Crystal & Space group & Case & Method & Remark & Result \\
\hline
hydroxylated m-HfO2(-111) surface (OH coverage: 2.3 nm⁻² terminal, 2.3 nm⁻² bridging) & - & band of the O-H stretch of weakly hydrogen-bonded OH bonded to two Hf (one mode per cell) at the reacting site after the step O-H* + SiH3(NSi2H6) → O-SiH3* + disilazane, 1.3 nm² cell & r2SCAN+rVV10 & not checked against measurements; the product may have lower forms & IR band intensity per simulation cell (electric field along the surface normal) 14 km/mol \\
Rh(acac)(cod) adsorbed on Rh(211) precovered with 11.2 H per nm² & - & 1.78 nm² cell, acac: acetylacetonate, cod: 1,5-cyclooctadiene & rev-vdW-DF2 & - & maximum C–O bond distance in the adsorbate 1.34 angstrom; maximum Rh–C bond distance in the adsorbate 2.25 angstrom; length of the C–H bond in the adsorbed state 1.17 angstrom \\
As-substituted ZnO (P63mc, Zn-site dopant fraction 2.78%, dopant concentration 1.2×10²¹ cm⁻³) & - & periodic array of neutral dopants, at the undoped r2SCAN lattice, site symmetry m, no spin-orbit coupling & TASK on r2SCAN geometries & not checked against measurements; another form is close in energy, and other methods may prefer it & computed average in-gap impurity band energy relative to the VBM 0.34 eV; computed energy of the in-gap impurity band bottom with respect to the valence band edge 0.17 eV; computed upper edge of the dopant-induced band in the gap with respect to the valence-band maximum 0.43 eV; filling fraction of the dopant-induced band in the gap 100 %; percentage arsenic character of the dopant-induced band in the gap 12 %; total projected weight of the in-gap impurity states on As's neighbors 63 % \\
α-cristobalite SiO2(101) with 4.9 single silanols per nm² & - & band of the antisymmetric C-H stretch of CH3 bonded to N (the lower in wavenumber of 2 such; 6 modes per cell) at the reacting site after the step Ge-O-H* + Hf(NMe2)4 → Ge-O-Hf(NMe2)3* + HNMe2 (earlier: GeCl4 binds at O-H and loses Cl as HCl, then H2O replaces the grafted group's Cl with OH, releasing HCl (three times)), 1.6 nm² cell & DFT-PBEsol & not checked against measurements; the product may have lower forms; rough, from few k-points & absolute IR intensity A per cell (E ∥ surface, both directions summed) 100 km/mol \\
Si(110), with one H on each top Si atom & - & ordered monolayer of the alkyne C20H38 (Si-H* + R-C≡CH → Si-CH=CHR*, R = octadecyl), 3.19 molecules per nm², 2 per cell & r2SCAN+rVV10 on rev-vdW-DF2 geometries & this kind of calculation missed its lab check; such changes were mostly too negative & work function shift ΔΦ on coating (vacuum-level step, excluding band bending) -0.78 eV \\
bare W(110) slab & - & intact adsorbed Zr(NMe2)4, coverage 0.88 per nm² & r2SCAN on r2SCAN+rVV10 geometries & at best metastable, as a reacted form is lower & work function with the adsorbate present 3.12 eV \\
reaction Zr(CH3O)(MeCp)2(CH3)(g) + 25/6 Al(CH3CH(CH2)CH3)3(g) → ZrAl3(s) + 7/6 Al(MeCp)(g) + cyclo[C(CH2)CHCHCHCH](g) + 25/4 CH3CH(CH3)CH3(g) + 25/4 CH3C(CH2)CH3(g) + CO(g) + 35/12 H2(g) & - & - & RPBE//rev-vdW-DF2 & this method missed its lab check, putting depositions too far uphill & reaction energy (electronic) 2.47 eV; free energy change of the reaction at 200 °C, 1 bar of each gas -7.87 eV; free energy change of the reaction at 300 °C, 1 bar of each gas -9.80 eV; free energy change of the reaction at 400 °C, 1 bar of each gas -11.71 eV \\
CdTe:Br (F-43m, N_Br = 4.5×10²⁰ cm⁻³, 3.12% of Te sites) & - & periodic array of neutral dopants, at the undoped r2SCAN+rVV10 lattice, no spin-orbit coupling & TASK on r2SCAN geometries & the same calculation in HSE06 missed its lab check; the sampled k-points may miss some valleys & absorption-edge upshift ΔE (undoped host + jellium, same electron concentration n) 0.965 eV; m*_opt (undoped host + jellium, same electron concentration) 0.394 m0; unscreened free-carrier plasma energy of the undoped crystal with as many electrons and a uniform neutralising background 1.26 eV \\
wurtzite Al0.67Sc0.33N(0001) grown on W(110) and capped with Al(111), under short-circuit conditions & - & 8 cation planes thick, ordered alloy with zigzag chains of the rarer cation, bcc W and fcc Al strained to fit the film, abrupt single-domain model, at the top electrode & RPBE on r2SCAN+rVV10 geometries & the same calculation in r2SCAN+rVV10 missed its lab check; an electrode reconstructed; includes any change in the interface's bonding & ΔφBn on switching P from pointing toward the electrode to pointing away from it -0.09 eV \\
2×1 reconstructed Si0.5Ge0.5(100) surface, each dimer atom bearing one H, with O added at a density of 6.5 per square nanometre & - & recoil ejection of O from the surface, kick along the outward normal to the O atom, which has 2 O-Si bonds to the surface and lies 1.21 Å below the highest atom, 1.22 nm² cell at 0 K & r2SCAN+rVV10 on r2SCAN geometries & not checked against measurements & energy to remove a neutral O atom to infinity without relaxation 9.11 eV \\
hydrogenated a-SiCN containing 21 atom % H (Si46N32C26H28 supercell) & - & reaction Si-C + HCl → Si-Cl + H-C of one molecule with one Si-C bond, at one 1.94 Å bond picked for a low transition state, with the attacked Si bonded to 2 N and 2 C, and the leaving C to 4 Si at angles of 85°, 91° and 134° to the bond & rev-vdW-DF2 on r2SCAN+rVV10 geometries & the same calculation in r2SCAN+rVV10 missed its lab check on reaction energies; the glass is a bond-switching model; this glass's gap and easiest reactions may be those of defects & ΔE_rxn (vs. free molecule + empty glass, negative = favourable) -0.02 eV \\
CH2N* → CH2* + N* step on the (001) face of Al/Cu-terminated η2-CuAl, indexed with b < c < a & - & - & RPBE//rev-vdW-DF2 & a structure isn't fully relaxed & activation energy (Ea) relative to the adsorbed reactant state 2.03 eV \\
one H2S molecule on isolated monolayer h-BN perforated by a ten-atom, two-ring pore with 8 edge atoms each passivated by one H & - & the relaxed defect's two sides differ, and one is called the upper & r2SCAN+rVV10 & r2SCAN+rVV10 missed its lab check on the few such cases measured & relative energy of the membrane-crossing TS (free gas + sheet = 0) 0.281 eV; upper-side physisorption energy E_ads, negative for binding -0.250 eV; Eb for crossing the sheet from the upper-side physisorption well 0.53 eV \\
an extra Sb atom in amorphous Ru70Ta30 & - & relaxed from the largest voids, mean over sites & RPBE on r2SCAN geometries & not checked against measurements; a learned potential made the glass & insertion energy relative to bulk Sb 0.44 eV \\
Mg3CdTe4 & No. 215 & chlorine interstitial, an ordered alloy & DD-RSH-CAM & a lower state may be missing; a further charge may be stable; this method missed its lab check & q_min (lowest stable charge state) -1 e \\
β-Si3N4(0001) surface with 6.0 NH2/nm² and 6.0 NH/nm² & - & reaction N-W(NtBu)2(NMe2)* + N2H4 → N-W(NtBu)2(NHNH2)* + HNMe2 (co-reactant's ligand exchange; following N-H* + W(NtBu)2(NMe2)2 → N-W(NtBu)2(NMe2)* + HNMe2; the grafted W is bonded to one NH of the surface), 1.50 nm² cell & transition-state theory on r2SCAN+rVV10 & this method missed its lab check on barriers & lg(k/s⁻¹) for passage over the barrier from the adsorbed state at 100 °C 0.8; lg(k/s⁻¹) for passage over the barrier from the adsorbed state at 200 °C 3.3; lg(k/s⁻¹) for passage over the barrier from the adsorbed state at 300 °C 4.9; lg(k/s⁻¹) for passage over the barrier from the adsorbed state at 400 °C 6.0 \\
δ-ZnCl2(100) & - & top Zn atom (originally bonded to 4 Cl) carrying 1 SMe2, 1.82 nm² cell & r2SCAN+rVV10 & - & atoms-in-molecules (AIM) Bader charge of Zn 1.18 e; overall QTAIM (Bader) charge of the ligands 0.17 e; outward shift of the Zn atom 0.57 angstrom; shortest bond length between the Zn atom and the surface 2.34 angstrom; number of surface atoms still bonded to the Zn atom 4 \\
amorphous InGaO_x (In/Ga = 1/2) & - & O atom (bonded to 3 Ga; 2.58 Å from the defect) at an O vacancy (charge +2; the missing O was bonded to 1 In and 2 Ga; nearest metals Ga at 2.0 Å, Ga at 2.3 Å, In at 2.5 Å, Ga at 2.9 Å and Ga at 3.1 Å) & DFT-r2SCAN & such values missed their lab check; a learned potential made the glass & ¹⁷O NMR quadrupolar coupling parameter C_Q 5.84 MHz; electric field gradient asymmetry parameter 0.25 \\
gaseous PH(OH) & - & name: hydrido(hydroxo)phosphorus & G0W0@ωB97X-D3(BJ)//ωB97X-D3(BJ) & not checked against measurements & IE of occupied level 1, numbered from the top with degenerate levels merged 8.5 eV; IE of occupied level 2, numbered from the top with degenerate levels merged 10.7 eV; IE of occupied level 3, numbered from the top with degenerate levels merged 11.2 eV; IE of occupied level 4, numbered from the top with degenerate levels merged 13.2 eV; IE of occupied level 5, numbered from the top with degenerate levels merged 14.1 eV; IE of occupied level 6, numbered from the top with degenerate levels merged 15.0 eV \\
MgO (magnesium oxide) & No. 225 & magnesium-site lithium neighboring magnesium-site boron, charge 0, Cs symmetry & HSE06 at r2SCAN's lattice & - & mean B–O distance (defect B to 3 O neighbours) 1.402 angstrom; mean Li–O distance (defect Li to 2 O neighbours) 1.990 angstrom \\
AuAl2 (purple plague) & No. 225 & manganese diffusion by exchange with a vacancy, on Al's site, paired with a vacancy of Al & DFT-r2SCAN & - & Bader charge on Mn at the saddle point 0.80 e; magnetic moment of Mn at the transition state 4.15 μB; relaxation volume at the saddle point 3.2 Å^3; closest Mn-Au contact in the saddle-point configuration 2.66 angstrom; closest Mn-Al contact in the saddle-point configuration 2.89 angstrom \\
single-layer H-MoTe2 atop a polar single layer of α-In2Se3-structured Ga2Te3 & - & 2×2 on √3×√3 cells, rotated by 30°, the polar layer strained to fit, the polar layer's dipole away from H-MoTe2, which lies on its sixfold side & optB86b-vdW & not checked against measurements; rough, as the gap is nearly or fully closed & valence band edge Ev relative to the vacuum above the top surface -4.995 eV; conduction band edge with respect to the vacuum level above the slab -4.934 eV \\
amorphous InGaO_x (In/Ga = 1/1) & - & O atom (bonded to 2 In and 1 Ga; 3.00 Å from the defect) at interstitial H (charge -1; as H on metal; nearest metals Ga at 1.7 Å, In at 1.8 Å, Ga at 2.7 Å, In at 3.1 Å and Ga at 3.3 Å) & DFT-r2SCAN & such values missed their lab check; a learned potential made the glass; usually not the lowest form at this charge; includes a lasting rearrangement of the glass & ¹⁷O NMR quadrupolar coupling parameter C_Q 5.98 MHz; electric field gradient asymmetry parameter 0.46 \\
α-Al2O3 & R-3c & C on O's site next to Ge on Al's site, charge +1, spin 1, about C1 symmetry & r2SCAN on HSE06 geometries & such values missed their lab check; not corrected for spin contamination & spin-spin contribution to the zero-field splitting D 22432 MHz; absolute value of the rhombic ZFS parameter E (spin-spin part) 231 MHz \\
phosphosilicate glass (PSG) with P:Si = 1:8 (Si32P4O74 model) & - & reaction P-O + CH3OH → P-OCH3 + H-O of one molecule with one P-O bond, lowest found in a search over such bonds & PBE0-D3(BJ) on r2SCAN+rVV10 geometries & the same calculation in r2SCAN+rVV10 missed its lab check on reaction energies; the glass is a bond-switching model & ΔE_rxn (vs. free molecule + empty glass, negative = favourable) -0.81 eV \\
amorphous-phase Ga2O3 & - & O atom (bonded to 3 Ga; 2.91 Å from the defect) at interstitial H (charge +1; as a hydroxyl; nearest metals Ga at 2.4 Å, Ga at 2.5 Å, Ga at 3.0 Å, Ga at 3.1 Å and Ga at 3.2 Å) & LAK on r2SCAN geometries & such values missed their lab check; a learned potential made the glass & ¹⁷O NMR quadrupolar coupling parameter C_Q 5.38 MHz \\
wurtzite aluminum nitride & - & hydrogen interstitial neighboring a vacant nitrogen site, charge -1, C1 but nearly Cs symmetry, atom: the defect's H, with 3 Al as neighbours & DFT-r2SCAN & - & Einstein frequency along the stiffest axis (all other atoms fixed) 2137 cm^-1; Einstein-oscillator wavenumber ν̃_E for one atom vibrating along its second-stiffest axis in an otherwise rigid lattice 1258 cm^-1; ν̃_E (softest axis, all other atoms fixed) 1110 cm^-1 \\
c-indium oxide & - & oxygen-site nitrogen neighboring oxygen-site nitrogen, charge +2, spin 1, about C2 symmetry, nucleus: O with 4 In at 2.13 to 2.25 Å, 3.5 Å from the atom with the most spin, mean of 2 alike & DFT-HSE06 & - & spin-up minus spin-down p occupation in the atom's PAW sphere 0.008 electrons \\
single Ir adatom on bare C54-TiSi2(001) & - & - & r2SCAN+rVV10 & a lower site may have been missed; the adatom is metastable, as it's lower once it enters or rearranges the surface; the thin slab distorts; the surface is metastable, as it has a lower form & shortest distance to an Si atom at the most stable adsorption site 2.29 angstrom; zad − z_top(clean) at the lowest-energy site 1.41 angstrom; Bader charge in the ground-state adsorption site -1.71 e; adatom spin moment magnitude (Hirshfeld) at the preferred adsorption site 0.00 μB \\
amorphous HfO2/amorphous InGaZn4O7 heterostructure & - & O atom (bonded to 2 Zn at 1.95 to 1.97 Å and 1 Hf at 2.06 Å; 3.1 Å from the defect's centre; 0.5 Å into the amorphous InGaZn4O7 from the interface) at an O vacancy (charge 0; 2.7 Å into the amorphous InGaZn4O7 from the interface) in a stack & PBEsol ΔSCF on HSE06 geometries & atoms' shifts narrowly missed their lab check; one small model of the interface & O 1s CLS vs. the same atom with the defect absent 0.05 eV; O 1s initial-state shift referenced to the same atom without the defect 0.12 eV; O 1s ΔBE, final-state part (with defect minus without, same atom) -0.07 eV \\
AlAs (aluminum arsenide) & No. 216 & manganese on the aluminum sublattice at the As-core 30° Shockley partial dislocation, Burgers vector 1/6⟨112⟩, line along ⟨110⟩, glide plane (111), core structure: glide set, with its core atoms paired along the line, one defect per 16.1 Å of line & dielectric-dependent r2SCAN hybrid on r2SCAN geometries & the same calculation in r2SCAN missed its lab check in Si; includes the potential of a charged line, which depends on the cell & binding energy to the dislocation in charge state -1 (positive = attractive) 0.57 eV \\
amorphous InZnO_x (In/Zn = 1/5) & - & O atom (neighbours Zn at 1.88 Å (which has 3 O), Zn at 2.03 Å (4 O), Zn at 2.03 Å (5 O), In at 2.15 Å (6 O)), defect-free, quenched sample 6, 1 eV broadening, energy scale calibrated to ZnO's measured peak & r2SCAN with half a core hole & not checked against measurements; a learned potential made the glass & X-ray absorption cross-section σ at O K-edge peak 1 of 3 0.86 Mb; maximum cross-section σ_max of O K-edge absorption peak 2 of 3 0.91 Mb; σ_abs at the 3rd of 3 O K-edge peaks 0.67 Mb \\